Simulation summary

[B2GP-PLYP-D3(BJ)//ωB97X-D3(BJ)] FeI⁻ + I dissociation channel of electron attachment to an isolated FeI2 molecule (remark: not checked against measurements): thermochemical threshold energy at 0 K = 1.74 eV
[scalar-relativistic MP2] nickel–tungsten neutral-atom pair in isolation, lowest electronic state found, classical scattering by the repulsive part of the potential, by centre-of-mass energy (remark: not checked against measurements; less sure, as one determinant describes the pair poorly; far from CCSD(T), as second order isn't enough): momentum-transfer cross section (at 100 eV) = 3.94 Å², momentum-transfer cross section (at 300 eV) = 2.64 Å²
[ωB97M-V//ωB97X-D3(BJ)] gas-phase dissociative electron attachment e⁻ + PEt → P + C2H5⁻ (remark: not checked against measurements): thermochemical threshold energy at 0 K = 2.89 eV
[PBEsol on HSE06 geometries] a-HfO2 on a-SiO2, O vacancy (charge 0; 3.1 Å into the amorphous SiO2 from the interface; nearest its centre are Si at 1.4 Å, Si at 1.4 Å and O at 2.2 Å) in a stack (remark: atoms' shifts narrowly missed their lab check; one small model of the interface): initial-state Si 2p binding-energy shift caused by the defect (one atom 1.4 Å from the defect's centre, the lower in value of 2 sorts there) = -0.11 eV, initial-state Si 2p binding-energy shift caused by the defect (one atom 1.4 Å from the defect's centre, the higher in value of 2 sorts there) = 0.04 eV, initial-state O 1s binding-energy shift caused by the defect (one atom 2.2 Å from the defect's centre) = 0.21 eV, initial-state O 1s binding-energy shift caused by the defect (one atom 2.5 Å from the defect's centre) = 0.00 eV, initial-state O 1s binding-energy shift caused by the defect (one atom 2.6 Å from the defect's centre, the 3rd highest in value of 3 sorts there) = -0.04 eV, initial-state O 1s binding-energy shift caused by the defect (one atom 2.6 Å from the defect's centre, the 2nd highest in value of 3 sorts there) = 0.06 eV
[rev-vdW-DF2] the reaction Mo(CH3C(CH2)(CH3)N)((CH3)3CN)* → Mo((CH3)3CN)* + CH3C(CH2)(CH3)N* on Si-terminated hexagonal MoSi2(10-11) (remark: the saddle has no imaginary mode on a rigid slab): Mo-N distance in the transition state (breaking bond) = 3.40 Å, net Bader charge on the adsorbate in the transition state = -2.68 e, zero-point correction to the forward barrier = -0.04 eV
[r2SCAN+rVV10] bare W(110), inhibitor layer of trimethoxy(phenyl)silane (bound by SiPh(OMe)3 → SiC9H13O3* + ½ H2), 1.48 nm² cell, 0.7 molecules per nm²: fraction of the surface covered by the molecules' van der Waals spheres = 0.41, diameter of the widest opening = 5.3 Å, mean height of the molecules' top atoms above the surface = 6.3 Å
[r2SCAN ΔSCF on HSE06 geometries] SiO2 on Si0.75Ge0.25(110) strained to Si, O atom (bonded to 2 Si at 1.62 to 1.63 Å with an angle of 145°; 5.5 Å into the amorphous SiO2 from the interface) in a stack (remark: atoms' shifts narrowly missed their lab check; one small model of the interface): core-level O 1s binding-energy shift (relative to the mean line inside the amorphous SiO2) = 0.13 eV
[r2SCAN with HSE06 band edges] tetragonal lead titanium oxide (P4mm, #99), sulfur-on-oxygen substitution, on the 1b site with 1 Ti neighbours at a mean 1.76 Å, with the pure elements as reservoirs (remark: not checked against measurements): formation energy with Fermi level in mid gap = 3.18 eV, most stable charge with Fermi level in mid gap = 0.00 e
[ωB97M-V/C-PCM//B3LYP-D4] the aqueous cleavage of the Si-O bond of Si(OH)3-OH by F⁻, 3 further explicit waters, etchant at 1 mol/L, associative path (remark: this method missed its lab check): Gibbs energy barrier at 25 °C (largest rise from the reactants or any minimum reached first) = 66.3 kJ/mol, log10 of the Eyring rate per bond in s⁻¹ (25 °C, 1 mol/L of etchant) = 1.2
[transition-state theory on rev-vdW-DF2//r2SCAN+rVV10] Ru(0001) (clean surface), reaction Ru(cymene)(chd) → C16H21Ru* + H* (by C-H scission; Ru(cymene)(chd) = (1,3-cyclohexadiene)(p-cymene)ruthenium) at a full inhibitor layer of butanethiol (bound by BuSH → C4H9S* + ½ H2; 5.7 per nm²), less one molecule per cell,, 1.57 nm² cell, gas at 10 Pa (remark: not checked against measurements; an unconfirmed saddle; assumes that the H is carried off; with estimated vibrations): log10 of the net rate per site in s⁻¹, ignoring competing reactions (150 °C) = -9.4, log10 of the net rate per site in s⁻¹, ignoring competing reactions (250 °C) = -8.2, log10 of the net rate per site in s⁻¹, ignoring competing reactions (350 °C) = -7.3
[transition-state theory with Eckart tunneling on r2SCAN-D4//ωB97X-D3(BJ)] gas-phase reaction HN(CH3)2 + Si(CH3)(OSiH3)3 → CH4 + Si(OSiH3)3(N(CH3)2), second reactant: a molecular model of a methyl; surface modeled: a low-k organosilicate (remark: not checked against measurements): log10 of the rate constant in cm³ molecule⁻¹ s⁻¹ (100 °C, high-pressure limit) = -37.4, log10 of the rate constant in cm³ molecule⁻¹ s⁻¹ (200 °C, high-pressure limit) = -32.6, log10 of the rate constant in cm³ molecule⁻¹ s⁻¹ (300 °C, high-pressure limit) = -29.5, log10 of the rate constant in cm³ molecule⁻¹ s⁻¹ (400 °C, high-pressure limit) = -27.2
[r2SCAN + a Boltzmann size-effect model] tetragonal Al-Ca compound Al4Ca (I4/mmm, #139), averaged over orientations, single crystal with fully diffuse surfaces (remark: not checked against measurements; its bulk resistivity comes from a calculation that missed its lab check): square-wire resistivity at 295 K (5 nm wide) = 76.5 μΩ cm, square-wire resistivity at 295 K (10 nm wide) = 52.0 μΩ cm, square-wire resistivity at 295 K (20 nm wide) = 39.6 μΩ cm, square-wire resistivity at 295 K (50 nm wide) = 32.4 μΩ cm
[DFT (PBEsol)] N solute at the Σ5(310)[001] STGB in fcc Ir, one solute atom per 0.94 nm² (remark: only its sign in r2SCAN was checked against measurements): Rice-Wang change in the work of separation per solute atom (negative if embrittling) (solute at its most stable site on either fracture surface) = -1.89 eV
[DFT (r2SCAN)] a-SiO2 with one OH per six Si and one extra Ru atom, charge +1, mean over cells' lowest sites (remark: the glass is a bond-switching model): Bader charge of Ru = 1.11 e, net spin moment = 2.3 μB
[r2SCAN on r2SCAN+rVV10 geometries] amorphous Si2N2O network, reaction Si-O + H2 → Si-H + H-O of one molecule with one Si-O bond, at one 1.65 Å bond picked as typical, with the attacked Si bonded to 1 O and 3 N, and the leaving O to 2 Si at an angle of 115° to the bond (remark: the same calculation in r2SCAN+rVV10 missed its lab check on reaction energies; a learned potential made the glass; other bonds change too): reaction energy (from the free gas and the empty glass, negative if favourable) = 2.34 eV
[hybrid DFT (HSE06)] wurtzite Al0.67Sc0.33N co-doped with Mg (4.17% of cation sites) and Ti (4.17% of cation sites), stress-free, one quasi-random Al28Sc16Ti2Mg2N48 cell, single domain (remark: the same calculation in r2SCAN+rVV10 missed its lab check): piezoelectric constant d33 = 28.6 pm/V, piezoelectric constant d31 = -10.0 pm/V, piezoelectric constant d15 = -2.0 pm/V, piezoelectric constant d33,f of a clamped film (along c) = 14.38 pm/V